Computed values

TiSn$_{2}$SiO$_{8}$ (P3m1), at a pressure of 2 GPa by DFT (PBEsol) → change in cell volume -1.960 %
Ti$_{3}$Ta$_{2}$Nb$_{2}$N$_{7}$ (R3m), at a pressure of 3 GPa by DFT (PBE) → change in cell volume -0.986 %
SnSi$_{2}$CGe$_{2}$ (P3m1), at a pressure of 10 GPa by r2SCAN meta-GGA → change in cell volume -9.096 %
stishovite (SiO2) (P42/mnm), at 4 GPa by DFT (PBEsol) → change in cell volume -1.334 %
PbBiSbTe$_{4}$ (I$\bar{4}$m2), at a pressure of 3 GPa by r2SCAN meta-GGA → change in cell volume -6.426 %
GeTaCSn (P3m1), at a pressure of 4 GPa by DFT (PBEsol) → change in cell volume -3.946 %
Sc$_{2}$Y$_{2}$AlN$_{5}$ (R3m), at a pressure of 10 GPa by DFT (PBEsol) → change in cell volume -4.543 %
CuIn2SnO6 (P-6m2), at 10 GPa by r2SCAN meta-GGA → change in cell volume -5.102 %
ordered WSe$_{0.5}$Te$_{1.5}$ (P3m1), at a pressure of 4 GPa by PBE+D3(BJ) → change in cell volume -6.140 %
TiCrP (P-62m), at 20 GPa by r2SCAN meta-GGA → change in cell volume -7.507 %
HfNb$_{5}$CN$_{5}$ (P3m1), at a pressure of 8 GPa by r2SCAN meta-GGA → change in cell volume -2.748 %
ZnSiPBi (R3m), at 1.5 GPa by DFT (PBE) → change in cell volume -2.937 %
ordered ScTa$_{0.5}$Nb$_{0.5}$N$_{2}$ (P3m1), at a pressure of 5 GPa by DFT (PBE) → change in cell volume -1.825 %
SnBi$_{2}$Te$_{4}$ (I$\bar{4}$m2), at a pressure of 3 GPa by DFT (PBE) → change in cell volume -6.835 %
EuCO3 (R3m), at 3 GPa by DFT (PBE) → change in cell volume -5.506 %
SmNiFeSn$_{2}$ (I$\bar{4}$m2), at a pressure of 2 GPa by DFT (PBEsol) → change in cell volume -2.233 %